{"compound": "Hf10Ge7", "space_group": "No. 162", "method": "r²SCAN", "density of states at the Fermi level with spin-orbit coupling [per eV per atom]": 0.44}
{"compound": "BaIrCuAl5", "space_group": "Imm2", "method": "r²SCAN", "elastic tensor component C44 [GPa]": 48.6, "elastic tensor component C55 [GPa]": 52.4, "elastic tensor component C66 [GPa]": 74.6}